First-principles data

| formula | functional | remark | reaction enthalpy change, ΔH_rxn (298 K) [kJ mol⁻¹] |
|---|---|---|---|
| gas-phase reaction GaH2Et → GaH + C2H6 | CCSD(T)//PBE0-D3(BJ) | not checked against measurements | 37.3 |